Simulation summary

* Al(CH3CH(CH2)CH3)3 adsorbed on Al/Ni-terminated NiAl(110) precovered with 3.0 (EtCp) per nm², simulation cell of 1.64 nm² in the surface plane: rev-vdW-DF2 r_max(Al–C), adsorbate-internal bonds 1.99 angstrom, maximum C–C bond distance in the adsorbate 1.55 angstrom
* GaP, complex of O incorporated on the P sublattice and Si incorporated on the Ga sublattice, charge 0, Cs symmetry, local vibrational mode: the 2nd highest of 6, an asymmetric P-Si-P stretch: PBEsol at r2SCAN's lattice harmonic vibrational frequency (64-site supercell, single k-point) 477 1/cm
* magnesium interstitial in amorphous Ru₇₀Ta₃₀, relaxation started from the biggest holes in the network, averaged over sites: RPBE on r2SCAN geometries (remark: not checked against measurements; a learned potential made the glass; other atoms move most in some hops; some hops don't start from their lowest state) transition-state solution energy for the easiest hop, relative to bulk magnesium 2.32 eV
* InGaZnO₄ (amorphous, surface OH: 6.9 nm⁻²), band of the bend of OH bonded to two Zn (mixed with the bend of OH bonded to Ga; the higher in wavenumber of 2 such; one mode per cell) at the reacting site before the step O-SiH2(NEt2)* + H2O → O-SiH2(OH)* + HNEt2 (earlier: SiH2(NEt2)2 binds at O-H and loses NEt2 as HNEt2), lateral cell size 1.2 nm²: r2SCAN+rVV10 (remark: not checked against measurements; one small patch, and a learned potential made the glass) IR band intensity per simulation cell (electric field along the surface normal) 3.7 km/mol
* hydroxylated anatase TiO2(001), with 4.7 terminal OH per nm², Mo atom (bonded to 2 O and 2 Cl, and to O of the surface) of intact adsorbed MoO2Cl2, coverage 0.78 per nm²: PBEsol ΔSCF on r2SCAN+rVV10 geometries (remark: its lab check passed, but had no case like this; the real surface's full reconstruction is left out; its calibration, in a metal, may not carry over; less sure, as electrons probably drifted into a level that the hole pulls down; functionals disagree widely; less sure for a transition metal in a compound) EB(Mo 3d5/2) (adsorbate-free surface E_vac = 0, calibrated to one experimental line) 237.91 eV
* bixbyite Y₂O₃, complex of Si incorporated on the Y sublattice and Zr incorporated on the Y sublattice, charge +1, spin 1/2, on the Y site with 6 O at a mean 2.28 Å and the Y site with 6 O at a mean 2.28 Å, about C1 symmetry, nucleus: Si with 4 O at 1.66 to 1.69 Å, part of the defect, 3.84 Å from the atom with the most spin: r2SCAN on HSE06 geometries (remark: this charge is never the stable one) Voronoi atomic spin population ρ 0.006 electrons
* PtAl in P2₁3, #198, unsupported 0.73-nm-thick nanosheet with (100) faces, made, 6 atomic planes, top and bottom Al/Pt-terminated and truncated 0.92 Å above the next Al/Pt plane, ordered N adatoms on the top face at a coverage of 4.2 nm⁻², 300 K, in-plane transport along the better-conducting <100> axis: PBEsol + non-self-consistent spin-orbit coupling on rescaled r2SCAN geometries (remark: not checked against measurements) ballistic conductance per unit width 3.20 G₀/nm, area-normalized ballistic conductance 0.340 ×10¹⁵ S/m², ballistic conductance per area normalized to the bulk value 1.72, (σ/τ)/(σ/τ)_bulk at equal constant τ 1.49, G_bal/G_bal,clean along the same crystal direction 0.760
* near-interfacial Ge DB with three back bonds to Si in a stack of SiO₂ on strain-relaxed (001) Si₀.₇₅Ge₀.₂₅, 0.5 Å into the Si0.75Ge0.25 from interface 2, total charge 0, reaction: Ge• + H2O → Ge-OH + H: HSE06 (remark: one path at one site in one model; the released atom ends up bonded, not free; not checked against measurements) relative energy of the initial state (zero: separated neutral dangling bond and H₂O gas molecule) -0.11 eV, energy of the transition state with respect to the neutral dangling bond plus free H₂O 1.81 eV
* one Al adatom on the Ti(0001) surface biaxially compressed by 1.5%: transition-state theory on r2SCAN+rVV10 with PBEsol's prefactor (remark: not checked against measurements) per-path rate constant for hopping in the lowest-barrier direction at 25 °C 1.4e+11 s⁻¹
* pristine (001) facet of monoclinic-phase ZrO₂, ordered monolayer of the carboxylic acid C13H26O2 (R-COOH → RCOO* + H*, R = dodecyl, H* on a surface anion), 1-molecule cell, 3.73 molecules/nm²: rev-vdW-DF2 (remark: this kind of calculation missed its lab check; includes a rearrangement of the surface) monolayer thickness (top atom of the uncoated surface to top atom of the molecules, excluding H) 11.3 angstrom
* near-interfacial V_O defect with one H atom added, a-HfO₂ on a-InGaZnO₄, z = 0.8 Å into amorphous InGaZnO₄, with z = 0 at interface 1: r2SCAN (remark: one site in one model; shallow levels aren't counted; the passivant doesn't stay bonded at the defect; includes a wider rearrangement of the stack) stable charge q between the valence and conduction band edges of a-InGaZnO₄ 3 e
* bare Pt(111), reaction NH3 → NH2* + H* (dissociative adsorption), 1.07 nm² cell: RPBE//r2SCAN+rVV10 (remark: r2SCAN+rVV10 missed its lab check on barriers; its electronic state is in doubt) activation barrier from the adsorbed state 1.38 eV, ETS relative to separated reactants 0.80 eV, Ea,rev 0.15 eV
* alpha-Al₂O₃ in R-3c, #167, complex of Ca incorporated on the Al sublattice and Ge incorporated on the Al sublattice, charge +1, spin 1/2, about C1 symmetry, nucleus: Al with 6 O at 1.84 to 1.98 Å, 1.87 Å from the atom with the most spin: HSE06 ²⁷Al quadrupolar coupling constant -1.20 MHz, quadrupolar asymmetry parameter ηQ 0.88, Voronoi atomic spin population ρ -0.004 electrons, integrated s spin density inside the atomic PAW sphere -0.001 electrons, p contribution to the site's PAW-sphere spin magnetisation -0.003 electrons, d-orbital spin population in the atom's PAW sphere -0.001 electrons
* the gas-phase ligand exchange InH2F + BH3 → InH3 + BH2F: ωB97X-D3(BJ) length of the newly formed In–H bond in the first product 1.72 angstrom, Mayer's bond order for the new indium-hydrogen bond in the first-listed product 0.96, In Hirshfeld charge (first product) 0.45 e, B-F distance (new bond, second product) 1.32 angstrom, Mayer bond order of the second product's new boron–fluorine bond 1.21, Hirshfeld charge of the boron atom in the second product 0.26 e
* adsorbate-free Ir(111), C atom (in C5H7O2; bonded to O and 2 C; one of 2 alike) of the adsorbed product of the step Cu(acac)2 → Cu(acac)* + acac*, at a coverage of 0.98/nm²: r2SCAN ΔSCF on r2SCAN+rVV10 geometries (remark: its lab check passed, but had no case like this; the product may have lower forms) C 1s core-level binding energy relative to EF (calibrated against one experimental peak) 285.61 eV
* an O vacancy with added N near the interface of amorphous HfO2 on amorphous In3GaZn2O8, 0.5 Å into the amorphous In3GaZn2O8 from interface 1: r2SCAN (remark: one site in one model; a metastable level in HSE06; the glass itself may hold the carrier; the passivant doesn't stay bonded at the defect; the defect moves or rebonds away from this site; includes a wider rearrangement of the stack; its depth differs with its charge; the same calculation in HSE06 missed its lab check) thermodynamic charge-state transition energy (+4/+3) measured from the valence band top of amorphous In₃GaZn₂O₈ 0.45 eV
* subsurface interstitial H under the Mo(111) surface, the most weakly bound atom of an adsorbed layer of 9.7 H atoms/nm² (5 per cell), with the others left on the surface, most stable site up to 2.15 Å deep: rev-vdW-DF2 ν_min(H) (lowest of 3 modes, fixed host) 1001 1/cm, H local vibrational mode (LVM) frequency, middle of three, host frozen 1404 1/cm, H local vibrational mode (LVM) frequency, highest of three, host frozen 1483 1/cm
* reaction Ru(C2H5)Cp(CO)2* → RuCp(CO)2* + C2H5* on Ru(10-15) precovered with 11.8 H per nm², simulation cell of 1.69 nm² in the surface plane: optB88-vdW//rev-vdW-DF2 (remark: the same calculation in rev-vdW-DF2 missed its lab check on clean surfaces' barriers; it binds differently on the clean surface) change in transition-state energy from the clean surface, with both energies relative to the gas 0.92 eV
* Sb-substituted CdTe (F-43m, 3.12% Sb occupancy on the Te site, 4.5×10²⁰ cm⁻³), periodic impurity array (q = 0), undoped r2SCAN+rVV10 latt. params., w/o SOC: HSE06 on r2SCAN geometries (remark: not checked against measurements) height of the valence-band maximum (VBM) above the Fermi energy 0.100 eV, EC − EF 1.532 eV
* reaction Al(C2H5)3* → Al(C2H5)2* + C2H5* on Al-terminated γ-TiAl(110) precovered with 17.5 Al per nm², simulation cell of 1.37 nm² in the surface plane: harmonic transition-state theory on RPBE//rev-vdW-DF2 (remark: no saddle was found on the path; may be too fast, as any rise to the separated fragments isn't counted) log10(kf/s⁻¹) at 200 °C 12.9, log10(kf/s⁻¹) at 300 °C 12.9, log10(kf/s⁻¹) at 400 °C 13.0, log10 of the reactive sticking coefficient at 300 °C -6.4
* single Zn adatom at a densely packed step edge of Cu(100): transition-state theory on PBEsol with r2SCAN+rVV10's prefactor (remark: the same calculation in r2SCAN+rVV10 missed its lab check on barriers; the prefactor is assumed, and may be tenfold off) Γex per path for step descent at 25 °C 130 s⁻¹, Γex per path for step descent at 100 °C 16000 s⁻¹, Γex per path for step descent at 250 °C 4.2e+06 s⁻¹, Γex per path for step descent at 400 °C 9e+07 s⁻¹
* SnS₂(1L)/Al₂Se₃(1L) stack (polar Al₂Se₃, α-In₂Se₃ prototype), cells: 1×1 on 1×1, polar layer: strained to match, dipole toward SnS₂, fourfold side at the interface: r2SCAN+rVV10 (remark: not checked against measurements; rough, as the gap is nearly or fully closed) VBM energy at 0.17 of the Γ→M path referenced to the vacuum level above -5.185 eV, layer 1 character of the valence-band maximum (bottom layer = 1) 100 %, layer 2 character of the valence-band maximum (bottom layer = 1) 0.00 %, E_CBM at M w.r.t. the vacuum above the top surface -5.181 eV, contribution of layer 1 from the bottom to the conduction band minimum 2 %, contribution of layer 2 from the bottom to the conduction band minimum 98 %
* amorphous In-Ga oxide (In:Ga = 1:1), O atom (bonded to 3 In and 1 Ga; to 2 In and 1 Ga without the defect; 2.85 Å from the defect) at an O vacancy holding two H (charge +2; as one H on metal and a hydroxyl; the missing O was bonded to 3 In and 1 Ga; nearest metals In at 2.0 Å, In at 2.2 Å, Ga at 2.4 Å, In at 2.8 Å and In at 3.8 Å): r2SCAN (remark: such values missed their lab check; a learned potential made the glass) ¹⁷O C_Q 2.50 MHz, ηQ 0.33
* O_i in the interfacial region of Al₂O₃ on Ge(001), 0.1 Å into the amorphous Al2O3 from interface 2, the lower (001) face of Ge against Al2O3, bonded to 1 Al + 2 Ge at charge 0, bonded to 2 Ge at charge -2, Fermi level at the VBM of Ge, against O2 molecules: HSE06 (remark: one site in one model; the defect moves or rebonds away from this site; not converged with the cell's size; not checked against measurements) defect formation energy in charge state 0 -2.03 eV